Computed values

Calculations on Sr2SnO4 (space group P42/ncm) (-0.5% uniaxial strain along [001]) with PET-OMAD-S+D3(BJ) (machine-learned potential) yield an energy relative to the unstrained cell of 0.184 meV/atom and a uniaxial stress, positive in tension of -0.794 GPa.
Calculations on ZrSnTe4 (space group Cmc21) (+2.25% uniaxial strain along [010]) with r2SCAN+D3(BJ) yield an energy relative to the unstrained cell of 1.047 meV/atom and a uniaxial stress, positive in tension of 0.473 GPa.
With MACE-MPA-0 (machine-learned potential), we obtain for L1₁-ordered PtCu (uniaxial strain ∥ [11-20]: -1.5%, transverse dimensions constant) an energy relative to the unstrained cell of 3.512 meV/atom and a uniaxial stress, positive in tension of -5.532 GPa.
With rMS-RPBEl, we obtain for CuAu-ordered copper indium sulfide (-1.6% biaxial strain parallel to (001)) an energy relative to the unstrained cell of 3.972 meV/atom and a mean in-plane stress, positive in tension of -1.614 GPa.
With DFT (PBEsol), we obtain for Sc2VAsO8 (space group I-4) (uniaxial strain ∥ [001]: +2%, transverse dimensions constant) an energy relative to the unstrained cell of 2.507 meV/atom and a uniaxial stress, positive in tension of 4.268 GPa.
With DFT (r2SCAN), we obtain for Hg4SrAs2 (space group R-3m) (-2.4% [11-20] uniaxial strain) (remark: doubtful) an energy relative to the unstrained cell of 1.060 meV/atom.
Calculations on W3MoO12 (space group Pmmm) (-1.6% biaxial strain parallel to (010)) with PET-MAD-S 1.6 (machine-learned potential) yield an energy relative to the unstrained cell of 9.298 meV/atom and a mean in-plane stress, positive in tension of -6.987 GPa.
Calculations on Mg2ZnCoF8 (space group P-1) (+3.38% shear strain between [100] and [001]) with PET-OMat-S (machine-learned potential) yield an energy relative to the unstrained cell of 2.887 meV/atom and a shear stress of 2.326 GPa.
With GFN1-xTB (tight binding), we obtain for GaAlP2 (space group P3m1) ((0001) in-plane biaxial strain of +2%, no out-of-plane cell relaxation) an energy relative to the unstrained cell of 8.976 meV/atom and a mean in-plane stress, positive in tension of 3.116 GPa.
With MACE-MPA-0 (machine-learned potential), we obtain for WGaP (space group C2) (+3% biaxial strain in the (001) plane) an energy relative to the unstrained cell of 16.28 meV/atom and a mean in-plane stress, positive in tension of 6.028 GPa.
Calculations on a two-dimensional (2D) nanosheet of ZrSnSSe3 (+1% in-plane uniaxial strain perpendicular to the shortest lattice vector) with DFT (LDA) yield an energy relative to the unstrained cell of 0.613 meV/atom and a uniaxial stress, positive in tension of 0.528 N/m.
With r2SCAN+rVV10, we obtain for GeSb4Se7 (space group P-3m1) (+1.5% [1-100] uniaxial strain) an energy relative to the unstrained cell of 1.370 meV/atom and a uniaxial stress, positive in tension of 1.135 GPa.
With PET-MAD-S 1.6 (machine-learned potential), we obtain for Cr2B (space group Fddd) (+4.5% uniaxial strain along [100]) an energy relative to the unstrained cell of 23.11 meV/atom and a uniaxial stress, positive in tension of 17.35 GPa.
With DFT (r2SCAN), we obtain for Ga3AlPAs3 (space group Pmm2) (-3% uniaxial strain along [100]) an energy relative to the unstrained cell of 8.807 meV/atom and a uniaxial stress, positive in tension of -4.224 GPa.
With GFN1-xTB (tight binding), we obtain for zinc-blende beryllium telluride (+0.8% biaxial strain parallel to (111)) an energy relative to the unstrained cell of 1.792 meV/atom and a mean in-plane stress, positive in tension of 1.644 GPa.
With PET-OMat-S+D3(BJ) (machine-learned potential), we obtain for tetraindium tritelluride (In4Te3) (space group Pnnm) (-1.5% biaxial strain parallel to (100)) an energy relative to the unstrained cell of 2.931 meV/atom and a mean in-plane stress, positive in tension of -1.020 GPa.